DFT results

amorphous indium zinc oxide with an atomic In:Zn ratio of 5:1, O atom (bonded to 4 In; 2.83 Å from the defect) at interstitial H (charge -1; as H on metal; nearest metals In at 1.9 Å, In at 2.0 Å, Zn at 2.7 Å, In at 2.9 Å and In at 3.5 Å) | HSE06 on r2SCAN geometries (remark: such values missed their lab check; a learned potential made the glass; usually not the lowest form at this charge; includes a lasting rearrangement of the glass) | quadrupole coupling C_Q of ¹⁷O: 3.25 MHz
beta-Ga2O3 in C2/m, In on Ga's site next to Si on Ga's site, charge +1, at a 6-fold site of Ga and a 4-fold site of Ga, C1 symmetry, local vibrational mode: the highest of 4, mainly a stretch of O-Si | r²SCAN | share of the mode's kinetic energy (on an O 1.64 Å from the defect's Si): 0.52 | share of the mode's kinetic energy (on the defect's Si): 0.37 | share of the mode's kinetic energy (on an O 1.65 Å from the defect's Si): 0.05
HCO on Ru(10-15) with 1.2 dmpd nm⁻² preadsorbed, 1.69 nm² cell, dmpd: 2,4-dimethylpentadienyl | rev-vdW-DF2 (remark: this method missed its lab check on clean surfaces) | formation energy (against CH4(g), H2O(g) and H2(g)): 0.61 eV
interstitial molybdenum impurity in amorphous hydrogenated carbon (a-C:H, 36% H), ensemble mean over amorphous models, lowest-energy site in each | HSE06 on r2SCAN geometries (remark: not checked against measurements; the glass is a bond-switching model; an electronic state is unsure) | transition level above valence band (+1/0): 0.46 eV
AlN(0001) (0.75 ML NH2 and 0.25 ML NH3 filling the Al top sites) + 2.0 HF adsorbed per nm², reaction HF(g) → HF(surface, split or whole), surface area of 1.00 nm² per cell | rev-vdW-DF2//r2SCAN+rVV10 (remark: not checked against measurements; the polar slab has an unscreened field) | mean reaction energy (from zero up to this coverage): -1.76 eV | mean reaction energy (from 1.0 per nm² up to this coverage): -1.72 eV
reaction AlH3(N(CH3)3)* → AlH3* + N(CH3)3* on Al-terminated Al3Ti(110) precovered with 15.0 F per nm², in-plane cell area 1.4 nm² | rev-vdW-DF2 (remark: this method missed its lab check on clean surfaces' barriers; the surface itself rearranges; counts from the reactant's rearranged layer; may include a further rebuilding of the surface; it binds differently on the clean surface) | energy of the transition state less that on the clean surface, both relative to the gas: 1.48 eV
wurtzite gallium mononitride in P63mc, Au_Ga defect, charge 0, spin 1, about Cs symmetry, nucleus: Ga with 4 N at 1.94 to 1.95 Å, 3.23 Å from the atom with the most spin | DD-PBE0 on HSE06 geometries (remark: the ground state is unsure) | quadrupole coupling eQVzz/h of ⁶⁹Ga: 6.67 MHz | net spin on the atom (in its Voronoi cell): 0.002 electrons
HNMe2 adsorbed on fluorinated MgO(111), with 13.1 bridging F per nm², adsorbed as the whole molecule, 1.09 per square nanometre | r2SCAN+rVV10 in VASP (remark: not checked against measurements) | adsorption energy (negative if bound): -0.33 eV
diamond (carbon), Ti_C defect, charge +1, spin 1/2, about C1 symmetry, nucleus: Ti with 12 C at 1.81 to 2.61 Å, part of the defect and with the most spin | r2SCAN on HSE06 geometries (remark: not checked against measurements) | quadrupole coupling eQVzz/h of ⁴⁷Ti: 27.6 MHz
hydroxylated monoclinic HfO2(-111) surface (2.3 terminal OH/nm², 2.3 bridging OH/nm²), C atom (in C7H12NOZr; bonded to 3 H and N; one of 2 alike) of the adsorbed product of the step O-Zr(C5H5)(NMe2)2* + H2O → O-Zr(C5H5)(NMe2)(OH)* + HNMe2 (earlier: ZrCp(NMe2)3 binds at O-H and loses NMe2 as HNMe2), adsorption density 0.76 nm⁻² | HSE06 ΔSCF on r2SCAN+rVV10 geometries (remark: not checked against measurements; the product may have lower forms) | core-level C 1s binding-energy shift (relative to C bonded to 3 H and N in gaseous ZrCp(NMe2)3): -0.40 eV
amorphous SiO2 surface model (OH coverage = 4.1 nm⁻²), band of the skeletal bend at Si bonded to C, two N and O (mixed with the skeletal bend at N bonded to two C and Si; 2 modes per cell) at the reacting site after the step O-H* + SiMe2(NMe2)2 → O-SiMe(NMe2)2* + CH4, in-plane cell area of 1.5 nm² | rev-vdW-DF2 (remark: not checked against measurements; one small patch, and a learned potential made the glass; the product may have lower forms) | infrared intensity (per cell, field normal to the surface): 10 km/mol
a single Co adatom at a B step (with a triangular microfacet) of Ti(0001) | transition-state theory on RPBE with PBEsol's prefactor (remark: the same calculation in r2SCAN+rVV10 missed its lab check on barriers) | rate per path of descending the step by a hop (25 °C): 4.7e-11 s⁻¹ | rate per path of descending the step by a hop (100 °C): 1.7e-06 s⁻¹ | rate per path of descending the step by a hop (250 °C): 0.28 s⁻¹ | rate per path of descending the step by a hop (400 °C): 210 s⁻¹